Simulation summary

r²SCAN shifted to the HSE06 gap predicts that Zn2VIO7 (space group Pc) has a refractive index at 589 nm (nearly perpendicular to the ab plane) of 2.05, a refractive index at 589 nm (along b) of 2.14 and a refractive index at 589 nm (at 3° from a) of 2.20. r²SCAN+rVV10 predicts that BaSrCdSb2 (space group Cmc21) has a bulk over shear modulus of 1.66, a longitudinal sound speed of 3.38 km/s, a transverse sound speed of 1.96 km/s, a mean sound speed of 2.17 km/s, a Debye temperature of 198 K and a minimum lattice thermal conductivity of 0.38 W/(m K). r²SCAN+rVV10 gives Bi3GaSe6 (space group Cmc21) a mean electron mass of 0.31 electron masses. r²SCAN+U gives Rb2KUBr8 (space group P2/m) an effective density of valence states at 300 K of 3.6e+20 per cm³, a distance to the next valence band of its spin of 0.34 eV and a distance to the valence top of the other spin of 0.01 eV.